Task: estimate the r2SCAN+rVV10 result for the etch step F2(g) → F (on a further Ge) + F (on the site's neighbour Si and a further Ge), with the surface's Si-Ge parted (the first reaction of F2 near the Si-Si back bond of (*Si)2SiF2; once the site has reacted with 1 F2) on F-terminated Si0.5Ge0.5(100)-(2×1) with one F per dimer atom (near the site: one Si that starts bonded to Si at 2.33, Ge at 2.39, Ge at 2.39 and Ge at 2.40 Å, 1.22 nm² cell) (remark: one random arrangement of the alloy).
Answer: dipole change Δμ per cell along the outward surface normal (TS minus starting surface) 0.00 e Å, charge q on the reacting Si at the TS geometry by Hirshfeld partitioning -0.01 e and μ⊥(products adsorbed) − μ⊥(initial surface) per cell, positive toward the vacuum 0.04 e Å

Q: What does LAK on r2SCAN geometries give for AlAs (F-43m) at a substitutional Mg doping level of 3.4×10²⁰ cm⁻³ (Al-site dopant fraction x = 1.56%) (periodic neutral impurities, r2SCAN lattice of the undoped host, spin-orbit coupling neglected) (remark: not checked against measurements)?
A: The host-core-aligned shift of the valence band maximum (VBM) with doping is 0.060 eV, the band-unfolding weight of the VBM state is 89 %, the magnesium character of the valence band edge is 0.8 %, the ΔEC on doping (host-core aligned) is 0.025 eV, the Bloch spectral weight of the CB edge is 99 % and the Mg character of the CBM is 0.2 %.

Q: What does LAK on r2SCAN geometries give for an O atom (bonded to 4 Zn; 3.16 Å from the defect) at an O vacancy with one H 4.1 Å away (charge -1; as H on metal; the missing O was bonded to 1 In and 3 Zn; the metals nearest to the vacant site are In at 1.4 Å, Zn at 1.8 Å, Zn at 2.1 Å, Zn at 2.7 Å and Zn at 3.3 Å) in amorphous indium zinc oxide with an atomic In:Zn ratio of 1:3 (remark: such values missed their lab check; a learned potential made the glass; it may ionize in a larger cell; metals trap two of the electrons, and in HSE06 such forms are almost never as stable as charge +1)?
A: The ¹⁷O C_Q is 1.65 MHz.

Q: What does PBEsol on r2SCAN geometries give for a single Sn impurity in OSG (SiCOH) with a CH3/Si ratio of 1 (averaged over the lowest-energy site in each cell) (remark: not checked against measurements; the glass is a bond-switching model)?
A: The (+1/+2) double donor level above the valence band is 1.62 eV and the (0/+1) donor level above the valence band is 2.13 eV.

Task: estimate the LAK on r2SCAN geometries result for heavily bromine-doped ZnTe (F-43m, 1.1×10²¹ dopant atoms/cm³ on 6.25% of the tellurium sites) (neutral dopants in a periodic supercell, lattice constants fixed at the undoped r2SCAN+rVV10 values, without SOC) (remark: the same calculation in HSE06 missed its lab check; the Fermi level is uncertain; the sampled k-points may miss some valleys).
Answer: height of the Fermi level above the valence band top 2.646 eV and energy upshift ΔE of the fundamental absorption edge 0.576 eV

Task: estimate the r2SCAN result for heavily germanium-doped AlSb (F-43m, 1.1×10²¹ dopant atoms/cm³ on 6.25% of the aluminum sites) (neutral dopant in a periodic supercell, lattice parameters fixed at undoped r2SCAN+rVV10 values, -43m site symmetry) (remark: not checked against measurements).
Answer: average Ge nearest-neighbor distance 2.725 angstrom, distance of Ge from the ideal lattice position 0.00 angstrom and mean radius R1 of the replaced atom's first coordination shell in the dopant-free host 2.667 angstrom

Q: What does r2SCAN ΔSCF on r2SCAN+rVV10 geometries give for a surface O atom (bonded to Zn and Ga, and to Ta of the adsorbate; 0.5 Å below the adsorbate-free surface's top heavy atom) beside the adsorbed product of the step O-H* + O-Ta(NMe2)4* → (O)2Ta(NMe2)3* + HNMe2 (earlier: Ta(NMe2)5 binds at O-H and loses NMe2 as HNMe2) on amorphous InGaZnO4 with 6.9 OH per nm² (coverage 0.86 per nm²) (remark: its lab check passed, but had no case like this; one small patch, and a learned potential made the glass; the surface is metastable, as it has a lower form; the product may have lower forms)?
A: The O 1s core-level binding energy (CLBE, from the surface's pre-adsorption vacuum level, aligned to one measured peak) is 535.66 eV, the ΔBE(O 1s) vs. the substrate peak is 1.12 eV, the O 1s initial-state shift vs. the substrate line is 0.94 eV and the final-state contribution to the O 1s core-level shift relative to the substrate peak is 0.18 eV.

Task: estimate the rev-vdW-DF2//r2SCAN+rVV10 result for the removal of one surface atom as NF3(g) on initially bare cubic TaN(100), after replacing 2.6 N per nm² by 3 F each (surface unit cell of 0.77 nm²) (remark: not checked against measurements; an upper bound; r2SCAN+rVV10's magnetism here may be an artefact; the starting surface has a lower form).
Answer: energy required for removal at the least strongly held site found, any ligands being taken from the surface 13.42 eV

Q: What does r2SCAN molecular dynamics give for one impact of a neutral 35 eV Ar atom on fluorinated monoclinic HfO2(-111) surface with 18.3 F atoms per nm² (normal incidence, aimed 0.1 Å from the highest atom (F), path passing 0.08 Å from F 1.8 Å above the top and 0.69 Å from Hf at the top, slab at 0 K, depth below the host's highest atom (negative above)) (remark: the total energy wasn't well conserved; one trajectory, not a mean)?
A: The E_kin of the slab at 82.7 fs is 16.53 eV, the E_kin of the slab at 124 fs is 8.99 eV, the E_kin of the slab at 166 fs is 8.05 eV, the E_kin of the slab at 208 fs is 8.05 eV and the E_kin of the slab at 502 fs is 4.62 eV.

Task: estimate the r2SCAN-D4/SMD//B3LYP-D4 result for wet-chemical Si-Ge bond oxidation in SiGe (SiH(GeH3)2-GeH3 cluster) by aqueous H2O2 containing HF (stepwise oxidation by 1 molar preassociated etchant with 3 added explicit waters) (remark: this method missed its lab check; the change with temperature is unreliable; ωB97M-V's barriers for Ge and SiGe are far above those from measured etch rates).
Answer: log10 of the Eyring rate constant per bond (s⁻¹) at 80 °C and 1 M preassociated etchant -5.0

Task: estimate the r2SCAN+rVV10//rev-vdW-DF2 result for HCOOH adsorbed on Mo(110) precovered with 2.7 N(CH3)2 per nm² (1.12 nm² cell) (remark: the same calculation in rev-vdW-DF2 missed its lab check on clean surfaces).
Answer: adsorption energy, with more negative values meaning stronger binding -1.82 eV and adsorption energy difference from the bare surface (positive if weaker) 0.11 eV

Task: estimate the ωB97M-V/C-PCM//B3LYP-D4 result for Cl⁻ attack on a TaO(OH)2-OTaO(OH)2 cluster representing Ta2O5 with Ta–O bond rupture in aqueous medium (1 M etchant, 3 more waters treated explicitly, bond from the metal to the incoming group forms first) (remark: this method missed its lab check; includes the metal's uptake of water; the metal may hold too few waters; forms with a further bridge, which can be much lower, were left out).
Answer: ΔG(separated reactants → product complex) at 25 °C -81.6 kJ mol⁻¹